Simulation summary

compound & system & theory & remark & participation of the named motion in the band [%] \\
\hline
a-HfO$_2$ surface at a coverage of 6.7 OH/nm² & band of the Hf-Cl stretch of Cl bonded to Hf (one mode per cell) at the reacting site after the step O-H* + O-HfCl3* → (O)2HfCl2* + HCl (earlier: HfCl4 binds at O-H and loses Cl as HCl), simulation cell of 1.2 nm² & r²SCAN+rVV10 & one small patch, and a learned potential made the glass; the product may have lower forms; less sure, as it couples to atoms that were held & 75 \\
Ru(0001) + 1/4 ML O (hcp hollows, 2×2) & band of the bend of CH bonded to two C and Pt (mixed with the C-C stretch of CH bonded to two C and Pt; rock of CH3 bonded to C; the 4th highest in wavenumber of 7 such; one mode per cell) at the reacting site after the step Pt(MeCp)Me3 → Pt(MeCp)Me2* + Me*, simulation cell of 1.0 nm² & r²SCAN+rVV10 & the product may have lower forms & 55 \\
alpha-cristobalite SiO$_2$ (101) surface carrying 4.9 × 10¹⁴ single silanols/cm² & band of the torsion of SH bonded to Mo (mixed with the Mo-S stretch of SH bonded to Mo; one mode per cell) at the reacting site after the step O-MoOCl3* + H2S → O-MoOCl2(SH)* + HCl (earlier: MoOCl4 binds at O-H and loses Cl as HCl), simulation cell of 1.6 nm² & r²SCAN+rVV10 & the product may have lower forms; less sure, as it couples to atoms that were held & 60 \\
adsorbate-free GaN(10$\bar{1}$0) & band of the Ga-Cl stretch of Cl bonded to Ga (one mode per cell) at the reacting site after the step HfCl4 → HfCl3* + Cl*, simulation cell of 1.0 nm² & r²SCAN+rVV10 & the product may have lower forms; less sure, as it couples to atoms that were held & 78 \\
β-Si3N4(0001) with 6.0 NH2 and 6.0 NH per nm² & band of the rock of NH2 bonded to Si (the higher in wavenumber of 2 such; 4 modes per cell) at the reacting site after the step N-MoF5* + N2H4 → N-MoF4(NHNH2)* + HF (earlier: MoF6 binds at N-H and loses F as HF; one surface proton had also moved), 1.5 nm² cell & r²SCAN+rVV10 & the product may have lower forms & 75 \\
hydroxylated hexagonal La2O3(0001), with 10.0 OH per nm² & band of the Hf-O stretch of OH bonded to Hf and two La (mixed with the skeletal bend at La bonded to eight O; one mode per cell) at the reacting site after the step O-HfCl3* + H2O → O-HfCl2(OH)* + HCl (earlier: HfCl4 binds at O-H and loses Cl as HCl), 1.2 nm² cell & r²SCAN+rVV10 & one of several forms of this termination; the product may have lower forms; less sure, as it couples to atoms that were held & 39 \\